The band of the bend of CH bonded to two C and Hf (mixed with the C-C stretch of CH bonded to two C and Hf; the 4th highest in wavenumber of 6 such; 2 modes per cell) at the reacting site after the step O-H* + (O)2Hf(C5H5)(NMe2)* → (O)3Hf(C5H5)* + HNMe2 (earlier: HfCp(NMe2)3 binds at O-H and loses NMe2 as HNMe2, then the grafted group loses NMe2 as HNMe2 to another O-H) on a-SiO₂ surface at a coverage of 4.1 OH/nm² (1.5 nm² per periodic cell) was studied in r2SCAN+rVV10 (remark: one small patch, and a learned potential made the glass; the product may have lower forms), where its weight of the assigned motion in the band equals 58 %.